Calculated properties

AuCaSi3Sr [Fmmm, no. 69], Pt_Au center, 1 in every 4 substituted by DFT-HSE06 -> N(E) within ~0.4 eV of EF 0.198 states/eV per atom
HfPt9Sn2 [P4/mmm, no. 123] by r²SCAN+rVV10+SOC -> N(E) within ~0.4 eV of EF 0.298 states/eV per atom
CSc5 [C2/m, no. 12] by DFT-r2SCAN -> N(E) within ~0.4 eV of EF 1.177 states/eV per atom
Ge3RhY3 [P-1, no. 2] by DFT-r2SCAN -> N(E) within ~0.4 eV of EF 0.509 states/eV per atom